First-principles data

With SOGGA, we obtain for Eu2SeS3 (Imm2) (remark: doubtful: it includes the strain energy of another functional's geometry) an energy of mixing from EuSe2 and EuS2 in the Immm structure of -10.14 meV/atom.